Formula	Symmetry	Theory	Computed band gap Eg [eV]	experimental value
Bi4RuNb11O36	P-1	HSE06 hybrid DFT	2.39	-
ScHf6Pt7Ge7	R3	r2SCAN meta-GGA	0.00	-
rock salt silver fluoride	-	HSE06 hybrid DFT	1.30	band gap = 2.8 eV (rocksalt, indirect)
Ti8CN4	P-4m2	r2SCAN meta-GGA	0.00	-